Fr5HBr4 (space group I4/mmm) by r²SCAN+rVV10 → hole mass (in the ab plane) 1.2 m_e
Rb2UO4 (space group I4/mmm) by DFT (r2SCAN) → hole mass (in the ab plane) 3.3 m_e, hole mass (along c) 3.0 m_e
Zn3Mn2Ta4O16 (space group P1) by r²SCAN+U → hole mass (at 7° from b) 5.8 m_e, hole mass (at 6° from [10−1]) 22 m_e
C12H11N5O (space group P21) by r²SCAN+rVV10 → hole mass (along b) 2.3 m_e, hole mass (at 2° from the normal to the bc plane) 24 m_e
C24H35I2NO5 (space group P1) by r²SCAN+rVV10 → hole mass (at 5° from a) 22 m_e, hole mass (at 10° from [01−1]) 42 m_e
Cs2MgS2 (space group Ibam) by r²SCAN+rVV10 → hole mass (along b) 1.3 m_e, hole mass (along c) 1.6 m_e, hole mass (along a) 2.8 m_e
Fr3ThF7 (space group Cm) by DFT (r2SCAN) → hole mass (at 13° from [101]) 7.5 m_e, hole mass (along b) 29 m_e, hole mass (along [10−1]) 40 m_e
Rb5PtO2Se (space group P4/mmm) by r²SCAN+rVV10 → hole mass (in the ab plane) 4.2 m_e
CrPaTe4 (space group C2/m) by r²SCAN+rVV10 → hole mass (at 20° from the normal to the bc plane) 0.85 m_e, hole mass (along b) 1.4 m_e, hole mass (at 20° from c) 1.9 m_e
Gd(SO4)Cl (space group P21/c) by DFT (r2SCAN) → hole mass (along b) 0.99 m_e, hole mass (at 5° from a) 5.9 m_e, hole mass (at 5° from the normal to the ab plane) 14 m_e
ZnCoO(PO4) (space group P-1) by r²SCAN+U → hole mass (at 12° from c) 2.7 m_e, hole mass (at 28° from the normal to the bc plane) 5.0 m_e, hole mass (at 15° from [1−10]) 7.3 m_e
KFeSe2 (space group C2/c) by r²SCAN+rVV10 → hole mass (at 13° from c) 0.65 m_e, hole mass (along b) 1.1 m_e, hole mass (at 13° from the normal to the bc plane) 5.0 m_e
Ba3AlS4Cl (space group Pnma) by r²SCAN+rVV10 → hole mass (along b) 0.91 m_e, hole mass (along c) 1.6 m_e, hole mass (along a) 5.7 m_e
Li3Ho2YTe6 (space group C2/m) by r²SCAN+rVV10 → hole mass (normal to the ab plane) 0.36 m_e, hole mass (along b) 0.87 m_e, hole mass (along a) 0.89 m_e
Li4Ni3SnO8 (space group C2/m) by r²SCAN+U → hole mass (at 13° from the normal to the bc plane) 0.99 m_e, hole mass (along b) 2.2 m_e, hole mass (at 13° from c) 2.8 m_e
Cs4GeSe4 (space group P42/nmc) by r²SCAN+rVV10 → hole mass (in the ab plane) 3.1 m_e, hole mass (along c) 2.2 m_e
PrTaO4 (space group P21/c) by DFT (r2SCAN) → hole mass (along b) 3.6 m_e, hole mass (at 7° from [101]) 3.8 m_e, hole mass (at 7° from [10−1]) 5.5 m_e
KV5S8 (space group Cm) by DFT (r2SCAN) → hole mass (along b) 1.2 m_e, hole mass (at 2° from [10−1]) 1.8 m_e, hole mass (at 25° from the normal to the ab plane) 6.0 m_e
Lu6Si4O17 (space group P2/c) by DFT (r2SCAN) → hole mass (along c) 1.2 m_e
Y4N2SeS2 (space group C2/m) by DFT (r2SCAN) → hole mass (at 9° from the normal to the ab plane) 0.31 m_e, hole mass (along b) 1.3 m_e, hole mass (at 9° from a) 2.9 m_e
CsYI4 (space group C2/c) by r²SCAN+rVV10 → hole mass (along b) 1.5 m_e, hole mass (at 15° from the normal to the ab plane) 1.6 m_e, hole mass (at 15° from a) 9.7 m_e
C9H6BrClS (space group P21/c) by r²SCAN+rVV10 → hole mass (along c) 2.5 m_e, hole mass (normal to the bc plane) 7.9 m_e, hole mass (along b) 14 m_e
delafossite AgScO2 by DFT (r2SCAN) → hole mass (in the ab plane) 0.82 m_e, hole mass (along c) 1.3 m_e
RbGa3Cl8 (space group C2/m) by r²SCAN+rVV10 → hole mass (along b) 2.9 m_e, hole mass (at 5° from the normal to the bc plane) 11 m_e, hole mass (at 5° from c) 49 m_e